r²SCAN gives a Cl interstitial (Cl_i) in hexagonal scandium indium nitride (Sc3InN2) (P63/mmc) a lattice volume expansion due to a single chlorine interstitial of 24.8 Å3 and a difference in total cell magnetic moment (with minus without one interstitial Cl atom) of 0.00 μB.
r²SCAN gives a Cl interstitial (Cl_i) in scheelite-type YVO4 (I41/a) a lattice volume expansion due to a single chlorine interstitial of 17.8 Å3 and a difference in total cell magnetic moment (with minus without one interstitial Cl atom) of 1 μB.
r²SCAN predicts that a Cl interstitial (Cl_i) in C49-TiSi2 has a lattice volume expansion due to a single chlorine interstitial of 31.9 Å3 and a difference in total cell magnetic moment (with minus without one interstitial Cl atom) of 0.00 μB.
r²SCAN predicts that a Cl interstitial (Cl_i) in hexagonal Sc3GeN2 (P63/mmc) (remark: with one Ge atom pushed out of its site) has a lattice volume expansion due to a single chlorine interstitial of 17.3 Å3.
r²SCAN gives interstitial Cl in Ag4Zn3Al2 (P-1) a lattice volume expansion due to a single chlorine interstitial of 34.2 Å3 and a difference in total cell magnetic moment (with minus without one interstitial Cl atom) of 0.00 μB.
r²SCAN gives interstitial Cl in IrZn15 (P-6m2) a lattice volume expansion due to a single chlorine interstitial of 103.0 Å3 and a difference in total cell magnetic moment (with minus without one interstitial Cl atom) of 0.00 μB.
r²SCAN predicts that a Cl interstitial (Cl_i) in orthorhombic barium scandium oxide (Ba2Sc2O5) (Pbam) (remark: with one O atom pushed out of its site) has a lattice volume expansion due to a single chlorine interstitial of 25.8 Å3.
r²SCAN gives a Cl interstitial (Cl_i) in rhombohedral calcium gadolinium oxide (CaGdO2) (R-3m) (remark: with one O atom pushed out of its site) a lattice volume expansion due to a single chlorine interstitial of 30.1 Å3.